crystal; case; functional; remark; electric quadrupole coupling constant C_Q of the O-17 nucleus [MHz]
amorphous InGaZnO₄; "O atom (bonded to 2 Ga and 1 Zn; 3.91 Å from the defect) at interstitial H (charge -1; as a hydroxyl; nearest metals Ga at 2.5 Å, In at 2.7 Å, In at 2.9 Å, In at 2.9 Å and Zn at 3.0 Å)"; HSE06 on r2SCAN geometries; "such values missed their lab check; a learned potential made the glass; it may ionize in a larger cell; metals trap two of the electrons, and in HSE06 such forms are almost never as stable as charge +1; includes a lasting rearrangement of the glass"; 5.80